Computed values

When Zr2AuZn (P4/mmm) is calculated with SevenNet-0 (machine-learned potential), the elastic constant C44 is 38.46 GPa and the Poisson's ratio (Hill average) is 0.428.

When PbP2Te4 (R-3m) is calculated with rVV10, the elastic constant C44 is 35.99 GPa and the Poisson's ratio (Hill average) is 0.241.

We ran PET-OMat-S (machine-learned potential) on Ti2W3CN4 (P3m1) and found that its elastic constant C44 is 166.4 GPa, its Poisson's ratio (Hill average) is 0.237, its longitudinal speed of sound in a polycrystal is 7.097 km/s, its transverse speed of sound in a polycrystal is 4.169 km/s and its elastic Debye temperature is 634.3 K.

We ran MACE-MPA-0 (machine-learned potential) on Ir2InAl (P4/mmm) and found that its elastic constant C44 is 83.47 GPa, its Poisson's ratio (Hill average) is 0.333, its longitudinal speed of sound in a polycrystal is 4.830 km/s, its transverse speed of sound in a polycrystal is 2.416 km/s and its elastic Debye temperature is 324.5 K.

We ran MACE-MPA-0 (machine-learned potential) on YNi3Cu2 (P6/mmm) and found that its elastic constant C44 is 57.76 GPa, its Poisson's ratio (Hill average) is 0.284, its longitudinal speed of sound in a polycrystal is 5.201 km/s, its transverse speed of sound in a polycrystal is 2.856 km/s and its elastic Debye temperature is 391.4 K.

When YGeS (P4/nmm) is calculated with PET-MAD-S 1.6 (machine-learned potential), the elastic constant C44 is 45.16 GPa, the Poisson's ratio (Hill average) is 0.231, the longitudinal speed of sound in a polycrystal is 5.585 km/s, the transverse speed of sound in a polycrystal is 3.304 km/s and the elastic Debye temperature is 395.5 K.

We ran PET-OMAD-S (machine-learned potential) on CaRuZn2 (P4/mmm) and found that its elastic constant C44 is 59.09 GPa and its Poisson's ratio (Hill average) is 0.273.

We ran MACE-MPA-0 (machine-learned potential) on HfAgIn (P6_3/mmc) and found that its elastic constant C44 is 53.07 GPa, its Poisson's ratio (Hill average) is 0.284, its longitudinal speed of sound in a polycrystal is 3.983 km/s, its transverse speed of sound in a polycrystal is 2.188 km/s and its elastic Debye temperature is 265.7 K.

We ran MACE-MPA-0 (machine-learned potential) on LaYInGa (P4mm) and found that its elastic constant C44 is 31.99 GPa, its Poisson's ratio (Hill average) is 0.342, its longitudinal speed of sound in a polycrystal is 3.537 km/s, its transverse speed of sound in a polycrystal is 1.734 km/s and its elastic Debye temperature is 193.5 K.

We ran PET-OMAD-S (machine-learned potential) on Li4ZnN2 (R-3m) and found that its elastic constant C44 is 42.12 GPa, its Poisson's ratio (Hill average) is 0.221, its longitudinal speed of sound in a polycrystal is 6.772 km/s, its transverse speed of sound in a polycrystal is 4.051 km/s and its elastic Debye temperature is 616.9 K.

When Al4As2PSb (I-4) is calculated with GFN1-xTB (tight binding), the elastic constant C44 is 36.30 GPa, the Poisson's ratio (Hill average) is 0.326, the Vickers hardness (empirical estimate) is 4.168 GPa, the longitudinal speed of sound in a polycrystal is 5.292 km/s, the transverse speed of sound in a polycrystal is 2.689 km/s and the elastic Debye temperature is 318.7 K.

When MoAlB4 (P6/mmm) is calculated with PET-OMat-S (machine-learned potential), the elastic constant C44 is 68.03 GPa, the Poisson's ratio (Hill average) is 0.258, the longitudinal speed of sound in a polycrystal is 8.987 km/s, the transverse speed of sound in a polycrystal is 5.136 km/s and the elastic Debye temperature is 828.6 K.

When NiCu6Zn (P4/mmm) is calculated with MACE-MPA-0 (machine-learned potential), the elastic constant C44 is 83.44 GPa, the Poisson's ratio (Hill average) is 0.332, the longitudinal speed of sound in a polycrystal is 4.732 km/s, the transverse speed of sound in a polycrystal is 2.373 km/s and the elastic Debye temperature is 345.7 K.

We ran SevenNet-0 (machine-learned potential) on Zr3Ti3SiAs2 (P-62m) and found that its elastic constant C44 is 33.38 GPa, its Poisson's ratio (Hill average) is 0.391, its longitudinal speed of sound in a polycrystal is 5.145 km/s, its transverse speed of sound in a polycrystal is 2.176 km/s and its elastic Debye temperature is 279.8 K.

When Zn2SnSiN4 (I-4) is calculated with MACE-MPA-0 (machine-learned potential), the elastic constant C44 is 117.8 GPa, the Poisson's ratio (Hill average) is 0.273, the longitudinal speed of sound in a polycrystal is 6.705 km/s, the transverse speed of sound in a polycrystal is 3.746 km/s and the elastic Debye temperature is 538.7 K.

When In6PAs3Sb2 (P-4m2) is calculated with PET-OMat-S (machine-learned potential), the elastic constant C44 is 29.42 GPa, the Poisson's ratio (Hill average) is 0.283, the Vickers hardness (empirical estimate) is 3.388 GPa, the longitudinal speed of sound in a polycrystal is 3.758 km/s, the transverse speed of sound in a polycrystal is 2.067 km/s and the elastic Debye temperature is 217.6 K.

When B3AlAsSb3 (P3m1) is calculated with PET-OMAD-S (machine-learned potential), the elastic constant C44 is 43.62 GPa, the Poisson's ratio (Hill average) is 0.275, the Vickers hardness (empirical estimate) is 6.893 GPa, the longitudinal speed of sound in a polycrystal is 5.181 km/s, the transverse speed of sound in a polycrystal is 2.886 km/s and the elastic Debye temperature is 359.0 K.

When Zr2PdN (P63/mmc) is calculated with PET-MAD-S 1.6 (machine-learned potential), the elastic constant C44 is 39.43 GPa, the Poisson's ratio (Hill average) is 0.345, the longitudinal speed of sound in a polycrystal is 5.294 km/s, the transverse speed of sound in a polycrystal is 2.576 km/s and the elastic Debye temperature is 343.4 K.

We ran PET-OMAD-S (machine-learned potential) on W3Ti (P4/mmm) and found that its elastic constant C44 is 74.25 GPa, its Poisson's ratio (Hill average) is 0.361, its longitudinal speed of sound in a polycrystal is 4.605 km/s, its transverse speed of sound in a polycrystal is 2.151 km/s and its elastic Debye temperature is 288.9 K.

When VCuSe2 (P6_3mc) is calculated with DFT (PBEsol), the elastic constant C44 is 48.88 GPa, the Poisson's ratio (Hill average) is 0.296, the longitudinal speed of sound in a polycrystal is 5.068 km/s, the transverse speed of sound in a polycrystal is 2.726 km/s and the elastic Debye temperature is 353.6 K.

When Sc3In2GaN6 (P3m1) is calculated with PET-MAD-S 1.6 (machine-learned potential), the elastic constant C44 is 54.95 GPa, the Poisson's ratio (Hill average) is 0.337, the longitudinal speed of sound in a polycrystal is 6.419 km/s, the transverse speed of sound in a polycrystal is 3.184 km/s and the elastic Debye temperature is 438.6 K.

We ran Stillinger-Weber (force field) on Zn3Se2Te (P3m1) and found that its elastic constant C44 is 25.52 GPa, its Poisson's ratio (Hill average) is 0.316, its longitudinal speed of sound in a polycrystal is 4.728 km/s, its transverse speed of sound in a polycrystal is 2.451 km/s and its elastic Debye temperature is 280.3 K.

We ran PET-OMat-S (machine-learned potential) on BaAl2Si2 (P-3m1) and found that its elastic constant C44 is 18.19 GPa, its Poisson's ratio (Hill average) is 0.303, its longitudinal speed of sound in a polycrystal is 4.948 km/s, its transverse speed of sound in a polycrystal is 2.630 km/s and its elastic Debye temperature is 300.5 K.

We ran SevenNet-0 (machine-learned potential) on BaYNO (P4/mmm) and found that its elastic constant C44 is 38.07 GPa, its Poisson's ratio (Hill average) is 0.285, its longitudinal speed of sound in a polycrystal is 5.109 km/s, its transverse speed of sound in a polycrystal is 2.803 km/s and its elastic Debye temperature is 351.1 K.

We ran MACE-MPA-0 (machine-learned potential) on ZrTa2Ga4 (I4/mmm) and found that its elastic constant C44 is 47.03 GPa, its Poisson's ratio (Hill average) is 0.297, its longitudinal speed of sound in a polycrystal is 4.778 km/s, its transverse speed of sound in a polycrystal is 2.565 km/s and its elastic Debye temperature is 331.1 K.

We ran PET-OMAD-S (machine-learned potential) on LuCuGe (P6_3mc) and found that its elastic constant C44 is 74.07 GPa, its Poisson's ratio (Hill average) is 0.237, its longitudinal speed of sound in a polycrystal is 4.264 km/s, its transverse speed of sound in a polycrystal is 2.505 km/s and its elastic Debye temperature is 319.5 K.

When MgCdZn4S6 (P3m1) is calculated with PET-OMAD-S (machine-learned potential), the elastic constant C44 is 20.91 GPa, the Poisson's ratio (Hill average) is 0.332, the longitudinal speed of sound in a polycrystal is 5.104 km/s, the transverse speed of sound in a polycrystal is 2.559 km/s and the elastic Debye temperature is 311.6 K.

We ran SevenNet-0 (machine-learned potential) on Ca2BiTaO6 (R-3) and found that its elastic constant C44 is 55.63 GPa, its Poisson's ratio (Hill average) is 0.309, its longitudinal speed of sound in a polycrystal is 5.560 km/s, its transverse speed of sound in a polycrystal is 2.920 km/s and its elastic Debye temperature is 399.0 K.

We ran MACE-MPA-0 (machine-learned potential) on TaCu2 (P6/mmm) and found that its elastic constant C44 is 45.51 GPa, its Poisson's ratio (Hill average) is 0.342, its longitudinal speed of sound in a polycrystal is 4.784 km/s, its transverse speed of sound in a polycrystal is 2.342 km/s and its elastic Debye temperature is 325.8 K.

We ran HSE06 hybrid DFT on Ti4IrAu (P4/mmm) and found that its elastic constant C44 is 121.3 GPa, its Poisson's ratio (Hill average) is 0.280, its longitudinal speed of sound in a polycrystal is 5.393 km/s, its transverse speed of sound in a polycrystal is 2.980 km/s and its elastic Debye temperature is 391.8 K.

We ran BEEF-vdW on La2AuCu (Fm-3m) and found that its elastic constant C44 is 20.43 GPa, its Poisson's ratio (Hill average) is 0.355, its longitudinal speed of sound in a polycrystal is 3.115 km/s, its transverse speed of sound in a polycrystal is 1.478 km/s and its elastic Debye temperature is 165.8 K.

We ran PET-OMAD-S (machine-learned potential) on BeAg2PbTe4 (I-42m) and found that its elastic constant C44 is 16.25 GPa, its Poisson's ratio (Hill average) is 0.391, its longitudinal speed of sound in a polycrystal is 2.989 km/s, its transverse speed of sound in a polycrystal is 1.265 km/s and its elastic Debye temperature is 136.7 K.